Calculated properties

Calculations on monoclinic Sr2As2O2Se3 [C2/m] with r2SCAN (remark: doubtful) yield a mean electron mass of 0.32 m_e.
Calculations on monoclinic HgAsOSe [C2] with TM yield a mean electron mass of 0.65 m_e.
Calculations on tetragonal Ca2LaNbO6 (calcium lanthanum niobium oxide) [I4/m] with vdW-DF yield a mean electron mass of 0.95 m_e.
With PBEsol, we obtain for tetragonal Sr2PBr [I41/amd] a mean electron mass of 0.36 m_e.
Calculations on rhombohedral TlS3Cl [R3m] with TM (remark: doubtful) yield a mean electron mass of 3.96 m_e.
With LDA (VWN), we obtain for rhombohedral Sb2S2Se [R-3m] a mean electron mass of 0.18 m_e.
Calculations on tetragonal RbKMgH4 (rubidium potassium magnesium hydride) [I4mm] with PBEsol yield a mean electron mass of 0.44 m_e.
Calculations on tetragonal ZnNa2SiSe4 [I-42m] with N12 (remark: doubtful) yield a mean electron mass of 0.43 m_e.
Calculations on CsYIn2Br3Cl3 [P1] with HISS (remark: doubtful) yield a mean electron mass of 0.89 m_e.
With LDA, we obtain for cubic InB3N4 [P-43m] a mean electron mass of 0.94 m_e.
Calculations on cubic Mg-Ti-Rh-Al compound MgTiRhAl [F-43m] with r2SCAN yield a mean electron mass of 1.38 m_e.
With MGGAC, we obtain for monoclinic Al2GaN2P [Cm] a mean electron mass of 0.34 m_e.
Calculations on monoclinic Na2Li2SnO4 (sodium lithium tin oxide) [C2/m] with TM (remark: doubtful: the cell isn't fully relaxed) yield a mean electron mass of 0.37 m_e.
With PBEsol, we obtain for monoclinic Rh4As4SO3 [Cm] a mean electron mass of 0.66 m_e.
With r²SCAN+D3(BJ), we obtain for Te2As2S [R-3m] a mean electron mass of 0.11 m_e.
With r²SCAN+D3(BJ), we obtain for trigonal ZrHf4S6Se4 [P3m1] a mean electron mass of 0.66 m_e.
Calculations on ScGaAl2N4 [P-42m] with SCAN+rVV10 yield a mean electron mass of 0.31 m_e.
With HSE06, we obtain for CsKTeBr4I2 [I-4m2] a mean electron mass of 0.39 m_e.
With PBEsol, we obtain for cubic Nb-Rh-Pb compound NbRhPb [F-43m] a mean electron mass of 0.21 m_e.
With BLYP, we obtain for rhombohedral Na3AuSe2 (sodium gold selenide) [R-3c] a mean electron mass of 0.33 m_e.
Calculations on orthorhombic BaAu2SnS4 (barium gold tin sulfide) [I222] with PBEsol+D3 yield a mean electron mass of 0.38 m_e.
With HSEsol, we obtain for monoclinic Ga2Cu2SeS3 [C2] a mean electron mass of 0.17 m_e.
Calculations on RbNaPtC2 [P3m1] with r2SCAN yield a mean electron mass of 0.23 m_e.
With AM05, we obtain for rhombohedral Cd3Be2STe4 [R3m] a mean electron mass of 0.14 m_e.